Calculated properties

1. Zr2BeBN (R-3m): r2SCAN intrinsic resistivity at 300 K 12.3 micro-ohm cm